{"compound": "amorphous InGaZnO4 surface at a coverage of 6.9 OH per nm²", "system": "Zr atom (in C6H16N2Zr; bonded to 2 N, and to 2 O of the surface) of the adsorbed product of the step O-H* + O-Zr(NEtMe)3* → (O)2Zr(NEtMe)2* + HNEtMe (earlier: Zr(NEtMe)4 binds at O-H and loses NEtMe as HNEtMe), at a coverage of 0.86/nm²", "method": "r²SCAN ΔSCF on r²SCAN+rVV10 geometries", "remark": "its lab check passed, but had no case like this; one small patch, and a learned potential made the glass; the surface is metastable, as it has a lower form; its calibration, in a metal, may not carry over; the product may have lower forms; less sure for a transition metal in a compound", "core-level Zr 3d5/2 binding energy (from the vacuum level of the adsorbate-free surface, calibrated to one measured line) [eV]": 185.22}
{"compound": "gas-phase oxidative addition Ru(cod)(CO)2 + CH3CH2I → Ru(C2H5)(cod)I(CO)2", "system": "cod: 1,5-cyclooctadiene", "method": "transition-state theory with Eckart tunneling on PW6B95-D3(BJ)//ωB97X-D3(BJ)", "remark": "the same calculation in ωB97M-V missed its lab check on rates; may be far slower at low pressure; backside and radical paths weren't searched", "log10 of the rate constant in cm³ molecule⁻¹ s⁻¹ (100 °C, high-pressure limit)": -24.6, "log10 of the rate constant in cm³ molecule⁻¹ s⁻¹ (200 °C, high-pressure limit)": -22.9, "log10 of the rate constant in cm³ molecule⁻¹ s⁻¹ (300 °C, high-pressure limit)": -21.7, "log10 of the rate constant in cm³ molecule⁻¹ s⁻¹ (400 °C, high-pressure limit)": -20.8}
{"compound": "amorphous In-Ga-Zn oxide (In:Ga:Zn = 3:2:1)", "system": "In atom (bonded to 6 O at 2.12 to 2.64 Å), defect-free, quenched sample 8", "method": "LAK on r²SCAN geometries", "remark": "such values missed their lab check, which had only other elements; a learned potential made the glass", "quadrupole coupling C_Q of ¹¹⁵In [MHz]": 207}
{"compound": "ferroelectric orthorhombic hafnia", "system": "complex formed by scandium replacing hafnium and a hydrogen interstitial, charge -1, spin 1/2, about C1 symmetry, nucleus: Hf with 7 O at 2.04 to 2.26 Å, 2.6 Å from the atom with the most spin", "method": "hybrid DFT (HSE06)", "remark": "hardly checked against measurements for such a metal; this charge is never the stable one; the electron may be partly the host's own; the orbital term is left out, and may be large; the isotropic part lacks core polarization", "isotropic ¹⁷⁷Hf hyperfine coupling a [MHz]": 14.2, "axial ¹⁷⁷Hf hyperfine coupling b (A∥ = a + 2b) [MHz]": 9.32}
{"compound": "HfZrO4", "space_group": "Pc", "system": "Sc on Hf's site next to a vacancy of O, on the O site with 2 Hf + 2 Zr neighbours at a mean 2.19 Å, net spin 1 μB at charge 0 and 0 μB at charge -1, in a metastable form at charge 0", "method": "hybrid DFT (HSE06)", "remark": "such values missed their lab check", "emission width at 0 K (electron capture at charge 0) [eV]": 0.47}
{"compound": "Ga-Zn-O in the amorphous phase (Ga:Zn at. ratio 5:1)", "system": "O atom (bonded to 3 Ga; to 2 Ga and 1 Zn without the defect; 3.62 Å from the defect) at interstitial H (charge -1; as a hydroxyl; nearest metals Ga at 2.5 Å, Ga at 2.8 Å, Ga at 2.8 Å, Ga at 2.8 Å and Zn at 3.2 Å)", "method": "DFT (r2SCAN)", "remark": "such values missed their lab check; a learned potential made the glass; metals trap two of the electrons; the sign means little, as η is near 1", "quadrupole coupling C_Q of ¹⁷O [MHz]": 3.78, "field-gradient asymmetry η": 0.94}
{"compound": "aqueous [Mn(C2H3N3)2(H2O)4]²⁺", "system": "octahedral, sextet, ligand bound by 2 ring N, protonated at ring N ×2; ligand, in any protonation state: 1,2,4-triazole", "method": "ωB97M-V/SMD//B3LYP-D4 with no outer waters", "intrinsic atomic orbital charge on Mn [e]": 1.45, "mean intrinsic atomic orbital charge per 1,2,4-triazole ligand [e]": 0.14, "mean intrinsic atomic orbital charge per water ligand [e]": 0.07, "intrinsic atomic orbital charge on the most positive H [e]": 0.434, "spin population on Mn": 4.80}
{"compound": "amorphous multicomponent oxide with In, Ga and Zn cations in a mole ratio of 2:1:2", "system": "Zn atom (bonded to 4 O; 2.87 Å from the defect) at interstitial H (charge -1; as H on metal; nearest metals In at 1.8 Å, In at 2.2 Å, Ga at 2.7 Å, Zn at 2.8 Å and Ga at 2.9 Å)", "method": "DFT (r2SCAN)", "remark": "not checked against measurements; a learned potential made the glass; usually not the lowest form at this charge; without the cell's charged background, about 0.2 eV higher per unit of positive charge; with the core hole its sign may differ", "initial-state Zn 1s binding-energy shift (relative to its element's mean in the defect-free film) [eV]": -0.02, "initial-state Zn 1s binding-energy shift (relative to the same atom without the defect) [eV]": -0.24}
{"compound": "surface reaction HCOO_ads → HCO_ads + O_ads on single-crystal Pt(111)", "method": "optB88-vdW//rev-vdW-DF2", "remark": "the same calculation in rev-vdW-DF2 missed its lab check", "activation barrier from the adsorbed reactant [eV]": 1.59}
{"compound": "cubic Y2O3", "space_group": "Ia-3", "system": "Fe on Y's site, charge -2, spin 3/2, on the Y site with 6 O at a mean 2.28 Å, about C1 symmetry, nucleus: Y with 6 O at 2.23 to 2.35 Å, 3.27 Å from the atom with the most spin", "method": "hybrid DFT (HSE06)", "remark": "hardly checked against measurements for such a metal; the isotropic part lacks core polarization", "principal ⁸⁹Y hyperfine value (smallest in size) [MHz]": 5.37, "principal ⁸⁹Y hyperfine value (middle in size) [MHz]": 5.46, "principal ⁸⁹Y hyperfine value (largest in size) [MHz]": 6.25}
{"compound": "α-aluminum oxide", "system": "complex formed by calcium replacing aluminum and silicon replacing aluminum, spin-1/2 center with charge -1 and roughly C1 symmetry", "method": "hybrid DFT (HSE06)", "remark": "this charge is never the stable one", "net spin on all the Al atoms [electrons]": 0.04, "net spin on all the Ca atoms [electrons]": 0.00, "net spin on all the O atoms [electrons]": 0.45, "net spin on all the Si atoms [electrons]": 0.51}
{"compound": "Ti_Sn-doped Zn2SnO4 (P4122) at 12.5% site fraction, 1.5×10²¹ Ti/cm³", "system": "regularly spaced neutral dopants, constrained to the pristine r2SCAN cell, no SO coupling", "method": "HSE06 on r²SCAN geometries", "remark": "not checked against measurements", "shift of the valence band edge on doping (aligned at the host's cores) [eV]": 0.005, "spectral weight kept by the valence band edge [%]": 98, "share of the valence band edge on Ti [%]": 0.2, "shift of the conduction band edge on doping (aligned at the host's cores) [eV]": 0.164, "spectral weight kept by the conduction band edge [%]": 95, "share of the conduction band edge on Ti [%]": 0.6}
{"compound": "Ru(0001) + 1.0 I nm⁻² (terrace)", "system": "etch step *Ru + *I → RuI(g) (the Ru is an adatom, and takes I from the terrace), lateral cell area of 1.01 nm²", "method": "r²SCAN+rVV10", "remark": "the saddle covers only part of the step", "Bader charge of the reacting I atom at the transition state [e]": -0.24}
{"compound": "amorphous multicomponent oxide with In, Ga and Zn cations in a mole ratio of 1:4:1", "system": "O atom (bonded to 1 In, 2 Ga and 1 Zn; 2.98 Å from the defect) at an O vacancy holding two H (charge 0; as two H on metals; the missing O was bonded to 1 In, 1 Ga and 1 Zn; nearest metals Zn at 2.1 Å, Ga at 2.2 Å, In at 2.6 Å, Ga at 2.8 Å and Zn at 3.1 Å)", "method": "LAK on r²SCAN geometries", "remark": "such values missed their lab check; a learned potential made the glass", "quadrupole coupling C_Q of ¹⁷O [MHz]": 2.54}
{"compound": "the aqueous oxidation of the Si-Ge bond of Si(OH)F2-GeH3 (a cluster model of SiGe) by HO2⁻", "system": "3 further explicit waters, etchant at 1 mol/L, multistep oxidation", "method": "PBE0-D3(BJ)/SMD//B3LYP-D4", "remark": "this method missed its lab check; no saddle was found, so a constrained structure stands in for it", "Gibbs energy of the first transition state relative to the separated reactants (Si-O forms, 25 °C) [kJ/mol]": 12.2}
{"compound": "gas-phase abstraction Rh(MeCp)(chd) + F → Rh(cyclo[CH2CHCHCHCHCH])(MeCp) + HF", "system": "chd: 1,3-cyclohexadiene", "method": "PW6B95-D3(BJ)//ωB97X-D3(BJ)", "remark": "the same calculation in ωB97M-V missed its lab check on transition metals' reaction enthalpies", "reaction enthalpy at 298 K [kJ/mol]": -225.1}
{"compound": "monoclinic zirconium dioxide", "space_group": "P2_1/c", "system": "complex formed by germanium replacing zirconium and lanthanum replacing zirconium, charge -1, atom: Ge with 6 O at 1.83 to 2.04 Å, part of the defect", "method": "r²SCAN ΔSCF", "remark": "such values missed their lab check", "core-level Ge 2p binding-energy shift (relative to Ge on Zr's site at charge 0) [eV]": -0.25, "initial-state part of the Ge 2p shift (relative to Ge on Zr's site at charge 0) [eV]": -0.27, "final-state (screening) part of the Ge 2p shift (relative to Ge on Zr's site at charge 0) [eV]": 0.02}
{"compound": "4H-silicon carbide", "system": "complex formed by fluorine replacing carbon and scandium replacing silicon, energetically preferred configuration in each charge state", "method": "DD-r²SCAN", "remark": "not checked against measurements", "lowest principal value of the elastic dipole (positive if it expands the crystal) (charge 0) [eV]": 3.0, "middle principal value of the elastic dipole (positive if it expands the crystal) (charge 0) [eV]": 13.4, "highest principal value of the elastic dipole (positive if it expands the crystal) (charge 0) [eV]": 38.6}
{"compound": "gas-phase electron-impact dissociative ionization TeH(NiPr2) + e⁻ → NiPr2⁺ (rearranged) + TeH + 2e⁻", "method": "CCSD(T)//ωB97X-D3(BJ)", "remark": "not checked against measurements", "thermochemical threshold energy at 0 K [eV]": 6.31}
{"compound": "CH3CH(CH3)OH adsorbed on the Si/Ti termination of Ti5Si3(0001)", "method": "RPBE//rev-vdW-DF2", "remark": "the same calculation in rev-vdW-DF2 missed its lab check on binding energies; the program warned about an electronic state", "harmonic free energy of adsorption at 10 Pa (200 °C) [eV]": 0.75, "harmonic free energy of adsorption at 10 Pa (300 °C) [eV]": 1.00, "harmonic free energy of adsorption at 10 Pa (400 °C) [eV]": 1.24}
{"compound": "cubic Mo3Al", "space_group": "Pm-3n", "system": "vacancy-mediated silicon diffusion, from substitutional Si on the Mo sublattice plus an Mo vacancy, the most stable pair having Si on an Al site", "method": "optB86b-vdW on r²SCAN geometries", "remark": "not checked against measurements; the host rearranges differently round the pair and the lone vacancy", "solute-vacancy binding energy (positive if they attract) [eV]": 1.27}
{"compound": "Ga-Zn-O in the amorphous phase (Ga:Zn at. ratio 1:1)", "system": "Zn atom (with a share of the trapped electrons; neighbours O at 2.00, 2.03 and 2.03 Å; nearest metal Ga at 2.36 Å; 2.88 Å from the defect) at interstitial H (charge -1; as a hydroxyl; nearest metals Ga at 2.5 Å, Ga at 2.6 Å, Zn at 2.6 Å, Zn at 2.9 Å and Zn at 3.4 Å)", "method": "LAK ΔSCF on r²SCAN geometries", "remark": "not checked against measurements; a learned potential made the glass; metals trap two of the electrons; includes a lasting rearrangement of the glass; without the cell's charged background, about 0.2 eV higher per unit of positive charge", "core-level Zn 2p binding-energy shift (relative to its element's mean in the defect-free film) [eV]": -0.34}
{"compound": "clean Cu(111)", "system": "Si atom (bonded to 3 H and N, and to 2 Cu of the surface) of intact adsorbed (di-sec-butylamino)silane, at a coverage of 1.14/nm²", "method": "r²SCAN+rVV10", "shortest bond length Si-H [Å]": 1.49, "longest bond length Si-H [Å]": 1.67, "bond length Si-N [Å]": 1.75, "shortest bond length Si-Cu (to the surface) [Å]": 2.35, "longest bond length Si-Cu (to the surface) [Å]": 2.37, "height above the adsorbate-free surface's top heavy atom [Å]": 2.0}
{"compound": "a-ZrO2/a-SiO2 stack", "system": "O atom (bonded to 3 Zr at 1.97 to 2.60 Å; 1.5 Å from the defect's centre; 2.1 Å into the amorphous ZrO2 from the interface) at an O vacancy (charge 0; 2.8 Å into the amorphous ZrO2 from the interface) in a stack", "method": "r²SCAN ΔSCF on HSE06 geometries", "remark": "atoms' shifts narrowly missed their lab check; one small model of the interface; includes a wider rearrangement of the stack; atoms move off their sites", "core-level O 1s binding-energy shift (relative to the same atom without the defect) [eV]": -0.52}